- TiZrHfTe6 (space group #149): r2SCAN+D3(BJ) lowest Γ-point phonon frequency excluding acoustic modes (imaginary reported as negative) 63.86 cm-1
- CdZn3Be2Se2Te4 (space group #5): optB88-vdW+U theoretical minimum direct energy gap 1.291 eV